Simulation summary

Compound & System & Method & Remark & Result \\
\hline
Al–O bond cleavage in Al(OH)$_{2}$(H$_{2}$O)-OAl(OH)$_{2}$(H$_{2}$O) (Al$_{2}$O$_{3}$ cluster model) by HO$_{2}$⁻ in aqueous solution with the anion's O–O bond left intact & 3 extra explicit H2O, [etchant] = 1 M, incoming ligand coordinates to the metal first & PBE0-D3(BJ)/SMD//B3LYP-D4 & this method missed its lab check; the metal has fewer neighbors than in many solids, so may react far more easily than its film; the metal may hold too few waters; ωB97M-V's barriers on metals are below measured ones; forms with a further bridge, which can be much lower, were left out & Gibbs free energy barrier at 25 °C (largest rise from the reactants or any preceding minimum) 43.3 kJ/mol; log10 of the pseudo-first-order Eyring rate constant per bond in s⁻¹ at 25 °C and 1 mol/L etchant 5.2 \\
tetragonal strontium titanium trioxide & Cr at the Ti position (CrTi), spin magnetic moments of 1 and 2 μB in charge states +1 and 0, respectively & HISS & depends on the cell's size; may include a distortion of the host itself; such values missed their lab check & reorganisation energy λ for q = +1, starting at the q = 0 equilibrium geometry 1.21 eV; Huang–Rhys S of the final charge state +1 after a vertical transition at the geometry of charge state 0 28; effective vibrational quantum ħΩ at charge +1 along the generalized coordinate Q between charge states +1 and 0 36 meV; reorganisation energy λ for q = 0, starting at the q = +1 equilibrium geometry 1.38 eV; Huang–Rhys S of the final charge state 0 after a vertical transition at the geometry of charge state +1 34; effective vibrational quantum ħΩ at charge 0 along the generalized coordinate Q between charge states +1 and 0 35 meV \\